Computed values

[DFT-HSE06] C5H4BaN2O5 in P-1: theoretical bandgap energy = 4.88 eV
[DFT-r2SCAN] Ta2CoAs in P21/m: plasma energy ħω_p = 3.13 eV, RMS Fermi velocity = 3.56 ×10⁵ m/s, ρ_0λ product = 18.9 ×10⁻¹⁶ Ω m², smallest principal plasma frequency = 2.48 eV, Drude plasma energy (maximum over directions) = 4.00 eV, ρλ along the most favorable axis = 12.0 ×10⁻¹⁶ Ω m²
[r2SCAN+U] Mn₇F₁₈ in P1̄: shear modulus μ = 14.6 GPa, Young's modulus (Y) = 37.1 GPa, Poisson ratio = 0.27, density ρ = 3.20 g cm⁻³, inverse volume compressibility = 23.8 GPa, universal anisotropy index A^U = 2.2
[DFT-r2SCAN] LaAl₃AmO₇ in P2₁: average Bader volume of La = 18.6 Å^3, average Bader volume of Al = 3.5 Å^3, average Bader volume of Am = 21.4 Å^3, average Bader volume of O = 16.1 Å^3
[r2SCAN+rVV10] HfTaTe₄ in C2/m: average Bader volume of Hf = 14.6 Å^3, average Bader volume of Ta = 16.1 Å^3, average Bader volume of Te = 35.6 Å^3
[DFT-r2SCAN] Sr2IrO5 in Pnma, 193Ir Mössbauer spectrum: iridium isomer shift referenced to metallic iridium = 0.96 mm/s
[r2SCAN+rVV10] LiInSn₂Br₆ in R3: hole effective mass m_h* in the (001) plane = 0.46 m_0, hole eff. mass (c direction) = 0.47 m_0
[r2SCAN+U] LiSrCoF₆ in P2₁/c: Co 3d orbital occupancy per atom = 6.6, centroid of the occupied Co 3d PDOS (E_VBM = 0) = -4.20 eV, F 2p orbital occupancy per atom = 5.7, centroid of the occupied F 2p PDOS (E_VBM = 0) = -1.97 eV
[DFT-r2SCAN] Ti₆FeAs₂ in P6̄2m: highest spin moment in any atom-centred sphere = 0.78 μ_B
[DFT-r2SCAN] YNiCu₃ in Cmcm: bare conduction-electron plasma energy E_p = 4.01 eV, minimum unscreened plasma energy over polarizations = 3.57 eV, lowest volume plasmon energy E_p = 13.20 eV, −ε′/ε″ (633 nm) = 0.32, solar absorptivity of the opaque material = 37 %, daylight transmission at 10 nm thickness = 29 %
[r2SCAN+rVV10] C₁₄H₁₃BrCl₂N₂O₂PtS in P1̄: energy above the ground-state hull = 302 meV per atom, cohesive energy E_c = 4.81 eV per atom, density ρ = 2.42 g cm⁻³, E_form (SOC) = -0.168 eV per atom
[DFT-HSE06] CsLiPuO3 in P21/m: theoretical bandgap energy = 2.69 eV
[r2SCAN+U] Li3MnF5 in P-1: cell volume per atom = 10.2 Å³ per atom
[DFT-r2SCAN] quadruple perovskite BiCu₃Cr₄O₁₂ in Im3̄: Curie point = 439 K, molecular-field ordering temperature = 539 K, Weiss temperature θ_W = 539 K, energy width of the spin-wave spectrum = 241 meV [measured: BiCu3Cr4O12 (A-site-ordered perovskite): Curie temperature 190 K (approximate; ferrimagnetic, with monoclinic structural distortion)]
[DFT-r2SCAN] Na₃Ba₇Pt₂ in Cmmm: theoretical E_gap with SO coupling = 0.00 eV
[DFT-r2SCAN] LaNiPtSn₂ in P2₁/m: ΔH_f = -0.79 eV per atom
[r2SCAN+rVV10] CsCmSe₂ in R3̄m: energy above the ground-state hull = 0.0 meV per atom, cohesive energy E_c = 4.52 eV per atom, density ρ = 6.70 g cm⁻³, total moment μ_tot = 0.00 μB per formula unit, E_form (SOC) = -1.922 eV per atom
[r2SCAN+rVV10] LiTlMg₂Cl₆ in C2/c: cell volume per atom = 27.4 Å³ per atom
[DFT-r2SCAN] Ta₅Nb₄Sn₂ in P1̄: average Bader volume of Ta = 18.4 Å^3, average Bader volume of Nb = 17.5 Å^3, average Bader volume of Sn = 22.2 Å^3
[r2SCAN+rVV10] YCuTe2 in Pnma: energy above the ground-state hull = 38 meV per atom, cohesive energy E_c = 4.41 eV per atom, density ρ = 6.07 g cm⁻³, E_form (SOC) = -1.030 eV per atom
[r2SCAN+rVV10] C₄H₉N₃O₂ in P2₁/c: ΔH_f = -0.42 eV per atom
[r2SCAN+U] CoMnFe(PO₄)₃ in Pm: cell volume per atom = 11.4 Å³ per atom
[DFT-r2SCAN] NiAl₂ in I4/mmm: nickel electric field gradient (V_zz) = -3.40 ×10²¹ V/m², EFG asymmetry (Ni) = 0.00, absolute value of eQV_zz/h at the nickel nucleus = 13.3 MHz, highest zero-field quadrupole resonance frequency of the Ni nuclei = 6.66 MHz
[DFT-HSE06] vanadium oxytrifluoride in Cmc2₁: theoretical bandgap energy = 4.96 eV
[r2SCAN + SOC] strontium tetrachloroaluminate in I4₁/acd: magnitude of the valence-band spin splitting = 0.00 meV, valence-band spin-splitting constant = 0.00 eV Å, conduction-band spin splitting = 0.00 meV, linear spin-splitting coefficient of the conduction band = 0.00 eV Å
[r2SCAN+rVV10] C₁₂H₃₆AgBiI₁₂N₄ in P1̄: 45 component of the elastic stiffness tensor in Voigt notation = 0.0 GPa, 46 component of the elastic stiffness tensor in Voigt notation = 0.3 GPa, 56 component of the elastic stiffness tensor in Voigt notation = -0.4 GPa
[DFT-r2SCAN] BaIr2Si2 in P21/c: density of electronic states at ε_F = 0.31 per eV per atom
[DFT-r2SCAN] MgPt3B in C2: DOS at the Fermi level (SOC included) = 0.27 per eV per atom, cohesion energy calculated with SO coupling = 5.23 eV per atom
[DFT-r2SCAN] La₄Ag₃O₄S₄ in I4̄2m: Re(ε) at 633 nm = 5.5, imaginary permittivity ε″ at 633 nm = 0.55
[r2SCAN+rVV10 shifted to the HSE06 gap] Na(O₂)F₂ in P1̄: principal refractive index at 589 nm (38° from a) = 1.46, refractive index n at 49° from [010] (λ = 589 nm) = 2.03, index of refraction at 589 nm for light polarized 32° from the c-axis = 5.82
[DFT-r2SCAN] Ba₆PdAg in R3̄: magnetization M = 0.04 μB per atom
[r2SCAN+rVV10] C8H5ClN2O in P21/c: electron DOS mass m_de = 3.7 m_0, N_C (300 K) = 1.8e+20 cm⁻³, CB1–CB2 separation = 0.00 eV, valence-band hole effective mass = 5.8 m_0, m_h* (DOS) = 8.8 m_0, N_V (300 K) = 6.5e+20 cm⁻³